First-principles data

With rev-vdW-DF2, we obtain for Sc3InAl2N6 (C2) (ε_[001] = -2%, uniaxial) an electron band mass of 0.46 mₑ.